Computed values

amorphous Ru50Ti50 with one Ti atom replaced by Li, mean over sites
functional: RPBE on r2SCAN geometries
remark: the same calculation in r2SCAN missed its lab check; a learned potential made the glass; only 1 site gave a value; sites were chosen for an easy hop of the host's atom
vacancy-hop activation energy relative to Ti self-diffusion (migration barrier difference minus binding energy): -0.30 eV